Crystal & Space group & System & Functional & Remark & Result \\
\hline
gaseous V(OSiMe3)4 & - & - & PBE0-D3(BJ) & - & μ 0.67 D; HOMO level -5.99 eV; computed E$_{LUMO}$ − E$_{HOMO}$ 3.94 eV; zero-point vibrational energy (ZPVE) 1212.9 kJ/mol; standard molar entropy at 298 K 936 J/(mol K); harmonic IR peak position of the most intense band 941 cm^-1 \\
low-density non-crystalline InGaZnO$_{4}$ (mass density 5.53 g/cm³) & - & O atom (neighbours Ga at 1.85 Å (which has 3 O), Ga at 1.86 Å (5 O), Zn at 2.00 Å (4 O); 2.99 Å from the defect) at an O vacancy (charge +1; the missing O was bonded to 1 In and 2 Ga; nearest metals Ga at 1.7 Å, In at 2.2 Å, Ga at 2.5 Å, Zn at 3.0 Å and Ga at 3.5 Å) & LAK on r2SCAN geometries & not checked against measurements; a learned potential made the glass; it may ionize in a larger cell; this form is never the stable one in HSE06 & ¹⁷O isotropic hyperfine coupling constant -51.1 MHz; principal value of A(¹⁷O) with the smallest magnitude -40.2 MHz; principal ¹⁷O hyperfine coupling constant of intermediate magnitude -40.5 MHz; ¹⁷O hyperfine coupling A$_{zz}$ (largest-magnitude principal value) -72.6 MHz \\
bare C54-TiSi2(001) & - & tricarbonyl(trimethylenemethane)ruthenium adsorbed on a full inhibitor layer of aniline (bound by aniline → C6H6N* + H*; 4.5 per nm²), 1.57 nm² cell & transition-state theory on optB88-vdW//r2SCAN+rVV10 & not checked against measurements; the slab has a lower form; with estimated vibrations & log10 of the rate coefficient for molecular desorption in s⁻¹ at 150 °C 12.6 \\
a shorted capacitor of polar (Pca21) Hf0.5Zr0.5O2 (111) between Rh(111) electrodes & - & 8 cation planes thick, ordered alloy, fcc Rh strained to fit the film, abrupt single-domain model, polarization counted from cubic fluorite, planes counted from the interface that the polarization points away from & r2SCAN+rVV10 & not checked against measurements & cation–anion polar displacement along the film normal in cation plane 1 0.14 Å; cation–anion polar displacement along the film normal in cation plane 2 0.18 Å; cation–anion polar displacement along the film normal in cation plane 3 0.17 Å; cation–anion polar displacement along the film normal in cation plane 4 0.17 Å; cation–anion polar displacement along the film normal in cation plane 5 0.17 Å; cation–anion polar displacement along the film normal in cation plane 6 0.17 Å \\
SiOCH, modeled as methylated amorphous SiO$_{2}$ with 2.8 Si-CH$_{3}$ and 1.4 OH per nm² & - & bis(ethylcyclopentadienyl)ruthenium adsorbed on a full inhibitor layer of octylphosphonic acid (bound by OctPO3H2 + OH* → PC8H18O3* + H2O; 0.7 per nm²), A = 1.45 nm² per cell & transition-state theory on HSE06-D3(BJ)//r2SCAN+rVV10 & not checked against measurements; one patch of a glass that a learned potential made; the slab may have a lower form; with estimated vibrations & Arrhenius activation energy of molecular desorption at 250 °C 0.90 eV; log10 of the rate coefficient for molecular desorption in s⁻¹ at 150 °C 7.5; log10 of the rate coefficient for molecular desorption in s⁻¹ at 250 °C 9.6; log10 of the rate coefficient for molecular desorption in s⁻¹ at 350 °C 11.0 \\
P solute at the Σ3 (111)[1$\bar{1}$0] STGB in fcc Rh & - & areal solute density 1/0.75 nm⁻² & DFT-r2SCAN & only its sign was checked against measurements; the host has moments that may be an artifact & effect of solute on work of separation, per solute atom, Rice-Wang (positive = cohesion-enhancing, negative = embrittling), without solute rearrangement to other surface sites -1.21 eV; Δ(2γ_int), solute left at its as-cleaved site -0.26 J m⁻² \\
bare W(110) versus hydroxylated wurtzite ZnO(0001), with 5.6 bridging OH per nm² & - & initial uptake of tetrakis(dimethylamido)hafnium after the inhibitor (dimethylamino)trimethylsilane (100 Pa; a layer with a one-molecule gap in each cell wherever it stays), precursor partial pressure 10 Pa & transition-state theory on optB88-vdW//r2SCAN+rVV10 (no better than guessing on published processes) & r2SCAN+rVV10 missed its lab check on sticking probabilities; first steps on ideal surfaces, not a film's selectivity; this approach missed its lab check on selectivity; uptake on W(110) may be too high & log10 of the ratio of the uptake rate on W(110) to that on ZnO at 350 °C 0.0 \\
dimolybdenum nitride & No. 141 & Mn diffusion via vacancies, Mo-site substitutional–vacancy pair, vacancy also on the Mo site & PBEsol on r2SCAN geometries & not checked against measurements; the host's order may not be its lowest; the perfect host can distort, which makes this less sure; a lower path may be missing; activation energies built on it missed their lab check & migration energy along [100] 2.41 eV; upper bound on the 3D migration barrier 2.66 eV; energy of the highest solute–vacancy exchange transition state above the lowest-energy solute–vacancy pair 0.82 eV \\
amorphous WO$_{3}$ with 4.1 OH/nm² (model of the native oxide on W) & - & reaction AcOH → OAc* + H* (by O-H scission; AcOH = acetic acid), A = 1.46 nm² per cell & ωB97M-V//r2SCAN+rVV10 & r2SCAN+rVV10 missed its lab check on barriers; a higher saddle may lie on the way; an unconfirmed saddle; one patch of a glass that a learned potential made & reaction barrier from the adsorbed state 0.89 eV; apparent barrier (transition state vs. separated reactants) -0.19 eV \\
H at an interstitial site in amorphous In-Ga-Zn oxide (In:Ga:Zn = 2:1:3 at. ratio) & - & model 7 (162 atoms/cell) & r2SCAN + transition-state theory & a learned potential made the glass; the activation energy is too high, to judge by measurements & log10 D$_{eff}$ [cm²/s] (T = 100 °C, E$_{F}$ = CBM, trapping at q = -1) -17.7; log10 D$_{eff}$ [cm²/s] (T = 200 °C, E$_{F}$ = CBM, trapping at q = -1) -14.3; log10 D$_{eff}$ [cm²/s] (T = 300 °C, E$_{F}$ = CBM, trapping at q = -1) -12.1; log10 D$_{eff}$ [cm²/s] (T = 400 °C, E$_{F}$ = CBM, trapping at q = -1) -10.5 \\
Si4O5N2 on Si(001) & - & Si dangling bond (backed by three Si, a centre of the Pb family) near the interface, 0.9 Å into the Si from interface 1, total charge 0, reaction: Si• + HF → Si-F + H & LC-ωPBE & one path at one site in one model; a route with other bond changes is lower; the released atom ends up bonded, not free; an end point may not be fully relaxed; more than one step, with one saddle converged; not checked against measurements & TS energy referenced to the separated reactants, neutral dangling bond and gas-phase HF 1.85 eV \\
aqueous cleavage of the Si-Si bond of SiH(NH2)2-SiH3 (a cluster model of silicon-rich nitride) by HF2⁻ & - & 3 additional explicit H₂O, etchant at 1 mol L⁻¹, associative reaction path & PBE0-D3(BJ)/SMD//B3LYP-D4 & this method missed its lab check; in ωB97M-V/SMD it lies below a neighboring minimum, so is no barrier from that side & Gibbs free energy of the first transition state (Si-F bond formation) relative to the separated reactants at 25 °C 36.4 kJ/mol \\
Al at the Σ9 (221)[1-10] symmetric tilt grain boundary in fcc Cu & - & substituting for Cu 0.5 Å from the boundary plane, one solute atom per 0.77 nm² & DFT-r2SCAN & this method missed its lab check & solute binding energy relative to a substitutional site in bulk Cu, negative if bound 0.08 eV \\
the reaction MoO2I2* → MoOI2* + O* on Mo(110) & - & - & RPBE//rev-vdW-DF2 & it probably has a faster way to split & forward activation barrier from the adsorbed reactant 0.38 eV; E$_{TS}$ relative to the gas-phase reactant -3.64 eV \\
amorphous HfO$_{2}$ surface with an OH density of 6.7 nm⁻² & - & HfCl4 adsorbed on a full inhibitor layer of 3-hexyne (bound by hexyne + H* → C6H11*; 2.5 per nm²), A = 1.19 nm² per cell & transition-state theory on rev-vdW-DF2//r2SCAN+rVV10 & not checked against measurements; one patch of a glass that a learned potential made; with estimated vibrations & Arrhenius activation energy of molecular desorption at 250 °C 1.01 eV; log10 of the rate coefficient for molecular desorption in s⁻¹ at 150 °C 5.2; log10 of the rate coefficient for molecular desorption in s⁻¹ at 250 °C 7.6; log10 of the rate coefficient for molecular desorption in s⁻¹ at 350 °C 9.1 \\
a free-standing (10-10) film of 2 cation layers cut from hexagonal (P-3m1) La2O3 & - & indexed on a 3.9 × 3.9 × 6.1 Å cell, bare & one-shot HSE06 on r2SCAN+rVV10 orbitals and geometries & this method missed its lab check; it may have no barrier to the lower form; only metastable; the k-mesh can miss a band edge & ionization energy from the bulk VBM averaged over both surfaces 6.64 eV \\
clean 2×1-reconstructed Si(001) surface containing rebonded SB steps & - & reaction PH3(g) → PH2* + H* (dissociative adsorption) at two neighbouring rebonded atoms at a step's foot (bare Si and bare Si), A = 4.73 nm² per surface cell & r2SCAN+rVV10 & not checked against measurements; a structure isn't fully relaxed; other bonds change too; the steps were kept buckled, though a level form with spins is lower in some methods & product energy referenced to the separated reactants -2.58 eV \\
hydrogenated amorphous silicon carbonitride (SiCN:H) with 39% H (modelled as Si36N22C28H54) & - & reaction Si-N + H2S → Si-SH + H-N of one molecule with one Si-N bond, at one 1.75 Å bond picked as typical, with the attacked Si bonded to 1 N and 3 C, and the leaving N to 3 Si at angles of 119° and 143° to the bond & r2SCAN+rVV10 & the glass is a bond-switching model & computed E$_{g}$ (Γ point, unreacted cell without the molecule) 4.08 eV; computed Γ–Γ gap of the periodic cell at the reactant-complex geometry 4.09 eV; computed HOMO–LUMO gap of the transition-state cell at Γ 3.96 eV; computed Γ-point band gap of the product supercell 3.97 eV \\
gas-phase ion-pair formation e⁻ + ZnMeBr → ZnMe⁺ + Br⁻ + e⁻ & - & - & ωB97M-V//ωB97X-D3(BJ) & not checked against measurements & thermodynamic energy threshold E$_{thr}$ at 0 K 8.09 eV \\
OH on Ir(211) & - & - & RPBE//rev-vdW-DF2 & the same calculation in rev-vdW-DF2 missed its lab check & formation energy referenced to gas-phase H$_{2}$O and H$_{2}$ -0.30 eV \\
acetic acid adsorbed on GaN(0001), with NH2 on three in four of the top Ga atoms and NH3 on the rest & - & molecular adsorption, coverage 0.95 nm⁻² & rev-vdW-DF2//r2SCAN+rVV10 & not checked against measurements; the slab has an unscreened polarization field; at best metastable, as a reacted form is lower in r2SCAN+rVV10 & adsorbate binding energy E$_{b}$ (more negative = stronger binding) -0.55 eV \\
cleavage of the Ge-Cl bond in Ge(OH)$_{3}$-Cl by aqueous F⁻ & - & 3 additional explicit H₂O, etchant at 1 mol L⁻¹, associative reaction path & ωB97M-V/SMD//B3LYP-D4 & this method missed its lab check & electronic energy of the reactant complex relative to the isolated reactants -63.5 kJ/mol; ΔE‡_el (separated reactants → TS1, Ge-F bond formation) -53.9 kJ/mol; ΔE$_{el}$(separated reactants → intermediate adduct) -94.1 kJ/mol; E$_{el}$(TS2, Ge–Cl cleavage) − E$_{el}$(separated reactants) -84.2 kJ/mol; electronic energy of the post-reaction complex with respect to the separated reactants -94.7 kJ/mol \\
tantalum trialuminide & No. 139 & chemical (antisite) disorder, tetragonal D022, degree of long-range order 0.75 on a scale from 0 for random to 1 for ordered & r2SCAN on PBEsol geometries & - & electronic density of states at the Fermi energy, N(E$_{F}$) 0.33 states/(eV atom); total energy per atom referenced to the perfect lattice 0.139 eV atom⁻¹ \\
tetragonal (P42/nmc) ZrO2 with Ti on 6.25% of the cation sites & - & clamped to the polar phase's (111) plane at +3% biaxial strain, in its own lowest orientation, one quasi-random Zr30Ti2O64 cell & r2SCAN+rVV10 & the tetragonal cell is distorted, and is tetragonal only on average & mean Bader net atomic charge on titanium 2.35 e; mean Bader net atomic charge on zirconium 2.69 e; mean Bader net atomic charge on oxygen -1.33 e \\